{"formula": "the Rh adatom on fcc Rh(311)", "case": "ideal cut", "xc": "DFT-PBEsol", "remark": "the same calculation in r2SCAN missed its lab check", "migration barrier (along [0-11]) [eV]": 0.69, "activation energy of diffusion, formation plus migration (along [0-11]) [eV]": 1.24, "migration barrier (across [0-11]) [eV]": 1.56, "activation energy of diffusion, formation plus migration (across [0-11]) [eV]": 2.10}
{"formula": "Ni2Si", "sg": "Pnma", "case": "Ni on Si's site paired with one Si vacancy", "xc": "DFT-r2SCAN", "remark": "this method missed its lab check on diffusion in compounds; uses lower magnetic states in which it wasn't relaxed", "migration barrier (along b) [eV]": 1.13, "activation energy of diffusion, formation plus migration (along b, stoichiometric crystal at 300 °C) [eV]": 3.00, "migration barrier counted from the lowest metastable state on its path (along b) [eV]": 1.08}
{"formula": "MnP-type NiSi", "sg": "Pnma", "case": "Mo migration by the vacancy mechanism, path: the lowest for long-range travel along one line, on Ni's site, paired with a vacancy of Ni", "xc": "DFT-r2SCAN", "remark": "not checked against measurements", "migration barrier [eV]": 2.38}
{"formula": "NiAl", "sg": "No. 221", "case": "Mg diffusion by exchange with a vacancy, on the Al sublattice, in a pair with one Al vacancy", "xc": "PBEsol on r2SCAN geometries", "remark": "not checked against measurements; an upper bound; activation energies built on it missed their lab check", "migration barrier (in all three dimensions) [eV]": 2.07, "top of the highest hop in which the guest moves (above the lowest guest-vacancy pair) [eV]": 1.66}
{"formula": "CuAu-I ordered InGaAs2", "sg": "P-4m2", "case": "Mn migration by the interstitial mechanism, an ordered alloy, path: the lowest for long-range travel within one plane, charge +2", "xc": "DFT-PBEsol", "remark": "not checked against measurements", "migration barrier [eV]": 0.67, "migration volume (positive if pressure raises the barrier) [Å³]": 3.5, "slope of the migration barrier with tensile biaxial strain in the (001) plane [meV/%]": -14, "slope of the migration barrier with tensile strain under uniaxial stress along [100] of the tetragonal cell (minimum over orientations) [meV/%]": -16, "slope of the migration barrier with tensile strain under uniaxial stress along [100] of the tetragonal cell (maximum over orientations) [meV/%]": 3}
{"formula": "Cu3Al", "sg": "No. 59", "case": "Cu_Al–V_Al defect complex, a < b setting", "xc": "RPBE", "remark": "the same calculation in r2SCAN missed its lab check on diffusion in compounds; its lowest form is Cu vacancy plus 2 × Cu on Al's site", "migration barrier (along a) [eV]": 0.80, "activation energy of diffusion, formation plus migration (along a, stoichiometric crystal at 300 °C) [eV]": 2.27, "migration barrier counted from the lowest metastable state on its path (along a) [eV]": 0.72, "saddle-point energy relative to the unreconstructed defect (along a) [eV]": 0.70, "migration barrier (along b) [eV]": 0.80, "activation energy of diffusion, formation plus migration (along b, stoichiometric crystal at 300 °C) [eV]": 2.27}
{"formula": "C", "sg": "Fd-3m", "case": "Co migration by the interstitial mechanism, path: the lowest for long-range travel, charge +1", "xc": "DFT-r2SCAN", "migration barrier [eV]": 0.81}
{"formula": "hexagonal La2O3", "sg": "No. 164", "case": "vacancy-assisted diffusion of substitutional Zr on La sites, path: the lowest for long-range travel within one plane, charge -2", "xc": "DFT-HSE06", "remark": "not checked against measurements", "migration barrier [eV]": 1.78}
{"formula": "TiTaN2", "sg": "No. 141", "case": "interstitial Cu diffusion, ordered alloy", "xc": "RPBE on r2SCAN geometries", "remark": "not checked against measurements", "migration barrier (along [100]) [eV]": 0.67, "migration barrier (in all three dimensions) [eV]": 0.76, "solution energy at the highest saddle (against bulk Cu) [eV]": 7.91}
{"formula": "Pd2Si", "sg": "No. 189", "case": "Si_Pd–V_Pd defect complex", "xc": "RPBE", "remark": "the same calculation in r2SCAN missed its lab check on diffusion in compounds; its lowest form is 2 × Pd vacancy plus Si interstitial; a lower path may exist; may depend on the cell's size; the crystal distorts easily, so it may depend on the cell", "migration barrier (along c) [eV]": 1.26, "migration barrier counted from the lowest metastable state on its path (along c) [eV]": 1.14, "saddle-point energy relative to the unreconstructed defect (along c) [eV]": 0.88}
{"formula": "Al vacancy on Ca-terminated I4/mmm Al4Ca(001)", "case": "most stable bulk-truncated termination", "xc": "RPBE", "remark": "the same calculation in r2SCAN missed its lab check on pure metals' adatoms; uses lower magnetic states in which it wasn't relaxed; this ideal face wouldn't be stable in equilibrium", "migration barrier [eV]": 2.06, "activation energy of diffusion, formation plus migration (stoichiometric crystal at 300 °C) [eV]": 3.07}
{"formula": "Ta2N", "sg": "P-31m", "case": "Al migration by the interstitial mechanism", "xc": "HSE06 on r2SCAN geometries", "remark": "not checked against measurements; a hybrid on so coarse a k-mesh is unreliable in a metal", "migration barrier (within the (001) plane) [eV]": 1.93}
{"formula": "TaSi2", "sg": "No. 180", "case": "Co diffusion by exchange with a vacancy, on the Si sublattice, in a pair with one Si vacancy", "xc": "RPBE on r2SCAN geometries", "remark": "not checked against measurements; activation energies built on it missed their lab check", "migration barrier (along [001]) [eV]": 0.81, "upper bound on the migration barrier (in all three dimensions) [eV]": 1.00, "top of the highest hop in which the guest moves (above the lowest guest-vacancy pair) [eV]": 0.81}
{"formula": "bixbyite In2O3", "sg": "No. 206", "case": "interstitial Zn diffusion, path: the lowest for long-range travel, charge +2", "xc": "DFT-PBEsol", "remark": "not checked against measurements", "migration barrier [eV]": 0.38, "migration volume (positive if pressure raises the barrier) [Å³]": 5.6, "slope of the migration barrier with tensile biaxial strain in the (001) plane (minimum over orientations) [meV/%]": -92, "slope of the migration barrier with tensile biaxial strain in the (001) plane (maximum over orientations) [meV/%]": -20, "slope of the migration barrier with tensile strain under uniaxial stress along [110] (minimum over orientations) [meV/%]": -71, "slope of the migration barrier with tensile strain under uniaxial stress along [110] (maximum over orientations) [meV/%]": 45}
{"formula": "polar orthorhombic HfO2", "sg": "No. 29", "case": "interstitial Fe diffusion, path: the lowest for long-range travel along one line, charge 0", "xc": "DFT-r2SCAN", "remark": "not checked against measurements", "migration barrier [eV]": 1.60, "migration volume (positive if pressure raises the barrier) [Å³]": 1.9}
{"formula": "Al3Ir", "sg": "P63/mmc", "case": "Al vacancy", "xc": "DFT-PBEsol", "remark": "the same calculation in r2SCAN missed its lab check on diffusion in compounds; the crystal distorts easily, so it may depend on the cell", "migration barrier (in the basal plane) [eV]": 0.01, "migration barrier (along c) [eV]": 0.57}
{"formula": "diffusion of the O vacancy in bulk corundum Al2O3", "case": "defect charge 0", "xc": "DFT-PBEsol", "remark": "not checked against measurements; not relaxed in its magnetic state", "migration barrier [eV]": 4.15}
{"formula": "Ti3SiC2", "sg": "P63/mmc", "case": "Cu migration by the vacancy mechanism, on Si's site, paired with a vacancy of Si", "xc": "optB86b-vdW on r2SCAN geometries", "remark": "not checked against measurements; activation energies built on it missed their lab check", "migration barrier (within the (001) plane) [eV]": 0.81, "top of the highest hop in which the guest moves (above the lowest guest-vacancy pair) [eV]": 0.44}
{"formula": "diffusion of the Rh vacancy along the Σ5 (310)[001] symmetric tilt grain boundary in CsCl-type RhAl", "xc": "DFT-PBEsol", "remark": "not checked against measurements", "migration barrier (along [001]) [eV]": 1.88, "migration barrier (along [1-30]) [eV]": 4.09, "migration barrier in the easiest direction minus the bulk's [eV]": -1.69, "migration barrier in the easiest direction minus the bulk's, plus the segregation energy [eV]": -1.95}
{"formula": "4H-SiC", "sg": "No. 186", "case": "interstitial Au diffusion, path: the lowest for long-range travel within one plane, charge -1", "xc": "DFT-PBEsol", "remark": "not checked against measurements", "migration barrier [eV]": 1.53}
{"formula": "Ta2AlC", "sg": "No. 194", "case": "interstitial Ru diffusion", "xc": "DFT-r2SCAN", "remark": "not checked against measurements", "migration barrier (within the (001) plane) [eV]": 0.44, "upper bound on the migration barrier (in all three dimensions) [eV]": 9.02, "solution energy at the highest saddle (against bulk Ru) [eV]": 1.77}
{"formula": "MgO", "case": "interstitial H diffusion, path: the lowest for long-range travel, charge +1", "xc": "DFT-PBEsol", "remark": "not checked against measurements", "migration barrier [eV]": 0.22}
{"formula": "Ru", "sg": "No. 194", "case": "Li diffusion by exchange with a vacancy, on the Ru sublattice, in a pair with one Ru vacancy", "xc": "RPBE on r2SCAN geometries", "remark": "not checked against measurements", "migration barrier (in all three dimensions) [eV]": 1.81, "top of the highest hop in which the guest moves (above the lowest guest-vacancy pair) [eV]": 0.60, "solute-vacancy binding energy (positive if they attract) [eV]": 0.20}
{"formula": "Cu", "sg": "Fm-3m", "case": "Li migration by the vacancy mechanism, on Cu's site, paired with a vacancy of Cu", "xc": "PBEsol on r2SCAN geometries", "remark": "not checked against measurements", "migration barrier (in all three dimensions) [eV]": 0.79, "top of the highest hop in which the guest moves (above the lowest guest-vacancy pair) [eV]": 0.32, "solute-vacancy binding energy (positive if they attract) [eV]": 0.04}
{"formula": "Zr4Al3", "sg": "No. 191", "case": "interstitial Zr", "xc": "RPBE", "remark": "the same calculation in r2SCAN missed its lab check on diffusion in compounds; its lowest form is Zr on Al's site plus Al interstitial; a lower path may exist", "migration barrier (in the basal plane) [eV]": 0.47, "activation energy of diffusion, formation plus migration (in the basal plane, stoichiometric crystal at 300 °C) [eV]": 5.03, "migration barrier counted from the lowest metastable state on its path (in the basal plane) [eV]": 0.13, "migration barrier (along c) [eV]": 0.81, "activation energy of diffusion, formation plus migration (along c, stoichiometric crystal at 300 °C) [eV]": 5.36, "migration barrier counted from the lowest metastable state on its path (along c) [eV]": 0.68}
{"formula": "rutile GeO2", "sg": "P42/mnm", "case": "Al migration by the interstitial mechanism, path: the lowest for long-range travel along one line, charge +3", "xc": "DFT-HSE06", "remark": "not checked against measurements", "migration barrier [eV]": 0.53, "migration volume (positive if pressure raises the barrier) [Å³]": 1.9, "slope of the migration barrier with tensile biaxial strain in the (001) plane [meV/%]": -40, "slope of the migration barrier with tensile strain under uniaxial stress along [100] [meV/%]": -11}
{"formula": "Ti2N", "sg": "No. 136", "case": "Mo diffusion by exchange with a vacancy, on the Ti sublattice, in a pair with one Ti vacancy", "xc": "PBEsol on r2SCAN geometries", "remark": "not checked against measurements; activation energies built on it missed their lab check", "migration barrier (in all three dimensions) [eV]": 3.25, "top of the highest hop in which the guest moves (above the lowest guest-vacancy pair) [eV]": 3.25}
{"formula": "rock-salt ZrN", "sg": "No. 225", "case": "vacancy-assisted diffusion of substitutional P on N sites, path: the lowest for long-range travel", "xc": "DFT-r2SCAN", "remark": "not checked against measurements", "migration barrier [eV]": 3.86, "migration volume (positive if pressure raises the barrier) [Å³]": 3.8, "slope of the migration barrier with tensile biaxial strain in the (001) plane (minimum over orientations) [meV/%]": -369, "slope of the migration barrier with tensile biaxial strain in the (001) plane (maximum over orientations) [meV/%]": 39, "slope of the migration barrier with tensile strain under uniaxial stress along [100] (minimum over orientations) [meV/%]": -152, "slope of the migration barrier with tensile strain under uniaxial stress along [100] (maximum over orientations) [meV/%]": 184}
{"formula": "HfN", "sg": "No. 225", "case": "interstitial Pt diffusion", "xc": "PBEsol on r2SCAN geometries", "remark": "not checked against measurements", "migration barrier (in all three dimensions) [eV]": 2.15, "solution energy at the highest saddle (against bulk Pt) [eV]": 11.19, "energy of the true interstitial above the lowest form, where it takes a host atom's site [eV]": 1.66, "migration barrier as a true interstitial, never resting on a host atom's site [eV]": 0.49}
{"formula": "Ti5Si3", "sg": "No. 193", "case": "Co diffusion by exchange with a vacancy, on the Ti sublattice, in a pair with one Ti vacancy", "xc": "PBEsol on r2SCAN geometries", "remark": "not checked against measurements; activation energies built on it missed their lab check", "migration barrier (along [001]) [eV]": 2.61, "upper bound on the migration barrier (in all three dimensions) [eV]": 3.53, "top of the highest hop in which the guest moves (above the lowest guest-vacancy pair) [eV]": 2.45}
{"formula": "TiSi2", "sg": "No. 63", "case": "interstitial Si", "xc": "RPBE", "remark": "the same calculation in r2SCAN missed its lab check on diffusion in compounds", "migration barrier (along a) [eV]": 0.73, "activation energy of diffusion, formation plus migration (along a, stoichiometric crystal at 300 °C) [eV]": 4.77, "migration barrier (along b) [eV]": 1.33, "activation energy of diffusion, formation plus migration (along b, stoichiometric crystal at 300 °C) [eV]": 5.37, "migration barrier (along c) [eV]": 0.95, "activation energy of diffusion, formation plus migration (along c, stoichiometric crystal at 300 °C) [eV]": 4.99}
{"formula": "VN", "sg": "No. 187", "case": "vanadium diffusion via vacancies, diffusion of the material's own atoms", "xc": "RPBE on r2SCAN geometries", "remark": "not checked against measurements; activation energies built on it missed their lab check", "migration barrier (in all three dimensions) [eV]": 2.52}